Task: estimate the r2SCAN meta-GGA result for Pd₃AuCu₄Sn₄ (space group I4mm, no. 107).
Answer: optical reflectance for 589 nm light 68.97 %, index of refraction n for 589 nm light 1.365, optical constant k at λ = 589 nm 3.464, index of refraction n for 193 nm light 1.122 and optical constant k at λ = 193 nm 1.850

Q: What does DFT-LDA give for ZrSe (space group I4₁md, no. 109)?
A: The optical reflectance for 589 nm light is 45.79 %, the index of refraction n for 589 nm light is 3.123, the index of refraction n for 193 nm light is 2.177 and the optical constant k at λ = 193 nm is 2.764.